Simulation summary

orthorhombic-II hafnium(IV) oxide ((100) biaxial strain, ε = -0.75%) was studied in HSE06@PBE, where its calculated E_gap equals 5.1 eV. Experimentally, unstrained HfO2 (phase not stated) has a band gap of 5.8 eV (approximate value).

P2O3 (space group P-3m1) (at 3 GPa) was studied in PBEsol, where its calculated E_gap equals 0.0 eV.

Ni3CuAl4 (space group R-3m) (under biaxial strain of +2% in the (0001) plane, other dimensions fixed) was studied in PBEsol, where its calculated E_gap equals 0.0 eV.

Within SCAN, B1 rubidium chloride is found to have a calculated E_gap of 5.5 eV. As measured, it has a band gap of 8.2 eV (NaCl type).

TaSbO5 (space group Pmc2_1) was studied in HSE06@PBE, where its calculated E_gap equals 3.3 eV.

Ge4Si5C3 (space group P3m1) (at p = 4 GPa) was studied in r2SCAN+D3(BJ), where its calculated E_gap equals 0.0 eV.

Within PBEsol, TiCoBi (space group F-43m) is found to have a calculated E_gap of 1.0 eV.

wurtzite copper monochloride (space group P6_3mc) (+2% uniaxial deformation along [1-100], cell otherwise fixed) was studied in GFN1-xTB (tight binding), where its calculated E_gap equals 1.8 eV. As measured, unstrained CuCl (F-43m) has a band gap of 3.4 eV (direct).

Within LAK, Hf2MoN3 (space group P-3m1) ((0001) biaxial strain, ε = +2.4%) is found to have a calculated E_gap of 0.0 eV.

Within r2SCAN0, anatase titanium(IV) oxide ((001) biaxial strain, ε = -1.5%) is found to have a calculated E_gap of 4.9 eV. When unstrained TiO2 (anatase, I41/amd) is measured, the band gap is 3.15 eV.

Within PBEsol, TaTiSi2 (space group Pmmm) is found to have a calculated E_gap of 0.0 eV.

Within PBE+D3(BJ), copper dioxide (space group Cmcm) (at p = 10 GPa) is found to have a calculated E_gap of 0.0 eV.